At the r2SCANh level, Li2 S2 Zn1 (P3m1) shows a net magnetic moment of 0.00 μB per atom.

At the PBEsol level, Li6 S9 Sb4 (C2/m) shows a net magnetic moment of 0.00 μB per atom.